Calculated properties

According to DFT-PBEsol, Hf3Pt2Ni (space group P21/m, No. 11) has a formation energy of -0.9 eV per atom.
At the MACE-MPA-0 (machine-learned potential) level, Co4Ni (space group Immm, No. 71) shows a formation energy of 0.0 eV per atom.
At the DFT (r2SCAN) level, BaSrMgZnN (space group Pmmm, No. 47) (1 + 1 superlattice) shows a formation energy of -0.3 eV per atom.
At the DFT (r2SCAN) level, RuPSe (space group P21/c, No. 14) shows a formation energy of -0.5 eV per atom.
According to PET-OMAD-S (machine-learned potential), ZrIr2Sn (space group Cmcm, No. 63) has a formation energy of -0.6 eV per atom.
According to WC, BaAg2Sb2 (space group I4/mmm, No. 139) (remark: doubtful: it includes the strain energy of another functional's geometry) has a formation energy of -0.5 eV per atom.
At the DFT (r2SCAN) level, Sc4RuCuAgGa (space group R-3m, No. 166) (2 + 2 superlattice) shows a formation energy of -0.5 eV per atom.
According to DFT-PBEsol, Mo2RhCo (space group I4/mmm) has a formation energy of -0.1 eV per atom.
At the DFT (r2SCAN) level, TaPd2Ni (space group I4/mmm, No. 139) shows a formation energy of -0.4 eV per atom.
At the hybrid DFT (HSE06) level, TaNbB4 (space group P6/mmm, No. 191) (1 + 1 superlattice) shows a formation energy of -0.8 eV per atom.
At the DFT (r2SCAN) level, Ta2Nb2C3 (space group R-3m, No. 166) (2 + 2 superlattice) shows a formation energy of -0.7 eV per atom.
According to DFT (r2SCAN), KGdSe2 (space group R-3m, No. 166) (remark: doubtful: it includes the strain energy of another functional's geometry) has a formation energy of -2.0 eV per atom.